{"formula": "Mn₄Fe₃Ni", "sg": "Fmmm", "xc": "GGA-PBEsol", "magnetic moment [μB per atom]": 1.5}